At the DD-r2SCAN level, Br_O in m-HfO₂ (on the O site with 3 Hf neighbours at a mean 2.08 Å, net spin 0 μB at charge +3 and 1 μB at charge +2) (remark: it has rearranged away from the named sites; a lower electronic state was found; one charge is never the lowest (negative U); such barriers missed their lab check, and real ones can be far lower) shows a Marcus electron-capture barrier, q = +3 of 0.61 eV.